Computed values

crystal & case & functional & remark & result \\
\hline
Ir_Hf substitutional defect in amorphous Hf41Si11N48 & sample mean, one value per site & DFT-r2SCAN & not checked against measurements; a learned potential made the glass & substitution energy (against bulk Ir and bulk Hf) 2.66 eV \\
In in place of one Ta atom 3.3 Å below the Si-terminated TaSi2(10-12) surface & - & BEEF-vdW on rescaled rev-vdW-DF2 geometries & the same calculation in rev-vdW-DF2 missed its lab check on pure metals & substitution energy (In taken from gaseous InH3 minus 3/2 H2, Ta returned to solid Ta) 2.11 eV; segregation energy (from the like site 4.2 Å deep, negative if this site is favored) -0.51 eV \\
Hf in place of one Al atom 1.1 Å below the Al-terminated Al3Ti(110) surface & - & rev-vdW-DF2 & this method missed its lab check on pure metals & substitution energy (Hf taken from solid Hf, Al returned to solid Al) 0.51 eV; segregation energy (from the like site 4.0 Å deep, negative if this site is favored) 0.03 eV \\
Mn-doped Ru(0001) (one substitutional dopant, site 4.2 Å below the surface) & - & RPBE on rescaled rev-vdW-DF2 geometries & the same calculation in rev-vdW-DF2 missed its lab check on pure metals & substitution energy (Mn taken from a free Mn atom, Ru returned to solid Ru) -3.19 eV \\